Computed values

Compound  Space group  System  Method  Remark  Result
Y solute atom at the [0001]-tilt Σ7 (21-30) symmetric GB in hexagonal close-packed Ru  -  one impurity atom per 0.61 nm²  RPBE  only its sign in r2SCAN was checked against measurements; the host has moments that may be an artifact  Rice-Wang change in work of separation per solute atom, solute left in its as-cleaved position (negative if embrittling) -0.46 eV
Sn replacing Si at the (211) twin in C11b-structured WSi2  -  one impurity atom per 0.85 nm²  DFT-PBEsol  not checked against measurements  effect of solute on work of separation, per solute atom, Rice-Wang (positive = cohesion-enhancing, negative = embrittling), ground-state solute site on either fracture surface -1.21 eV
F at a subsurface interstitial site of the Co/Si-terminated CoSi(100) surface  -  F areal density 1.3 nm⁻², energetically preferred site between 2.15 and 4.3 Å deep  r²SCAN+rVV10 on rescaled rev-vdW-DF2 geometries  the same calculation in rev-vdW-DF2 missed its lab check on pure metals; the slab may have a lower magnetic state; the clean slab may be magnetic  absorption energy E_abs of F referenced to HF(g) − 1/2 H2(g) (negative when exothermic) 4.85 eV
one Si atom on free-standing monolayer h-BN, four-atom hole around one B (that B and its three neighbours removed)  -  -  HSE06-D3(BJ) on r²SCAN+rVV10 geometries  barely checked against measurements  E_b (most stable site, vs. free atom, positive when bound) 2.84 eV; deepest-site energy with respect to the adsorbed atom on the undefected layer -2.06 eV
β-Ga2O3  C2/m  N on O's site next to Sn on Ga's site, charge +1, spin 1/2, on the Ga site with 6 O at a mean 2.00 Å and the O site with 3 Ga at a mean 1.87 Å, about Cs symmetry, nucleus: Ga with 3 O at 1.82 to 1.85 Å and 1 N at 1.89 Å, 1.89 Å from the atom with the most spin, mean of 2 alike  DFT-HSE06  the isotropic part lacks core polarization  principal value of A(⁶⁹Ga) closest to zero -102 MHz; intermediate-magnitude principal value of the ⁶⁹Ga hyperfine tensor -107 MHz; principal value of A(⁶⁹Ga) with the greatest magnitude -110 MHz
Sc–O bond cleavage in ScF2(H2O)-OSc(OH)2(H2O) (a cluster model of Sc2O3) by OH⁻ in aqueous solution  -  hydrolysis reaction, 3 additional explicit waters, etchant concentration 1 mol/L  ωB97M-V/SMD//B3LYP-D4  this method missed its lab check; includes the metal's uptake of water; the metal may hold too few waters; forms with a further bridge, which can be much lower, were left out  electronic energy of the transition state relative to the separated reactants (Sc-O breaks and H transfer) -142.2 kJ/mol
product complex of the gas-phase protolysis Sc(Me-amd)3 + CH3OH → Sc(Me-amd)2(CH3O) + HMe-amd  -  singlet; HMe-amd: N,N'-dimethylacetamidine, Me-amd: N,N'-dimethylacetamidinate  ωB97X-D3(BJ)  -  H–N distance (bond formed in the reaction) 1.04 Å; Mayer bond order of the new H–N bond made by the reaction 0.87
the aqueous oxidation of the Si-Si bond of Si(SiH3)(OH)2-SiH3 (a cluster model of silicon) by ClO⁻  -  3 further explicit waters, etchant at 1 mol/L, an alternative to the lowest path found, multistep oxidation  ωB97M-V/C-PCM//B3LYP-D4  this method missed its lab check; only the oxidant's O transfer was searched, and its Cl transfer may be much faster  Δ‡G at 25 °C (greatest increase from the reactants or any preceding local minimum) 42.7 kJ mol⁻¹
protolytic cleavage of a ligand from Ti(CH3)Cl3 by (CH3)3CNH2 yielding Ti((CH3)3CNH)(CH3)Cl2 and HCl in the gas phase  -  -  PW6B95-D3(BJ)//ωB97X-D3(BJ)  the same calculation in ωB97M-V missed its lab check on activation energies; the saddle lies below the separated products  activation enthalpy at 298 K relative to the separated reactants on the singlet surface 55.7 kJ mol⁻¹
H_i defect in amorphous In-Sn oxide, cation ratio In:Sn = 1:1  -  site-averaged  HSE06 (relaxed in HSE06)  a learned potential made the glass; not checked against measurements; some of its traps are shallow in r2SCAN, and may ionise in a larger cell  energy of a hydroxyl group with two neighbouring trapped electrons, referenced to the hydride (net charge -1) -1.14 eV
monoclinic HfO2  P21/c  W on Hf's site next to interstitial H, net spin 2 μB at charge -1 and 1 μB at charge -2, in a metastable form at charge -2  HSE06 + one-dimensional multiphonon theory  from an extrapolated curve; such values missed their lab check badly, and real capture can be far faster  electron capture cross-section σ_n at room temperature via direct multiphonon emission, defect charge q = -1 before capture 1.7e-20 cm²; electron capture cross-section σ_n at 150 K via direct multiphonon emission, defect charge q = -1 before capture 3e-23 cm²; electron capture cross-section σ_n at 450 K via direct multiphonon emission, defect charge q = -1 before capture 2.3e-19 cm²; direct multiphonon rate coefficient for electron capture at room temperature into the defect with initial charge q = -1 1.5e-13 cm³/s; thermal activation energy of σ_n near 300 K, electron capture at q = -1 0.19 eV
aqueous conversion of [Pd(C2H4NO2)2] (square planar, singlet, ligand bound by 2 amine N and 2 carboxyl O) to [Pd(C2H4NO2)2(H2O)] (square planar, singlet, ligand bound by 2 amine N and 1 carboxyl O)  -  balanced by liquid water; ligand, in any protonation state: glycinate  LC-ωPBE-D3(BJ)/SMD//B3LYP-D4 with no outer waters  not checked against measurements  standard Gibbs free energy change at 25 °C 37.3 kJ mol⁻¹